DFT-HSE06 predicts that the (10-10) surface of Sc3IrRh2Sn3 [P-62m] (6.4 Å film) has a density of states within about 0.2 eV of the Fermi level of 0.557 states/eV per atom.